monoclinic InTaO4 by DFT-PBEsol -> Voigt–Reuss–Hill shear modulus 71.50 GPa, isotropic Young's modulus in the Voigt–Reuss–Hill (VRH) scheme 189.6 GPa, VRH Poisson's ratio 0.326, longitudinal wave speed cL in a polycrystal 5.798 km s⁻¹, transverse sound velocity vt of the polycrystalline aggregate 2.949 km s⁻¹, θD from elastic constants 428.4 K
Co5Pd2 [C2/m], (001) surface, 15.1 Å film by DFT-HSE06 -> computed energy band gap 0.00 eV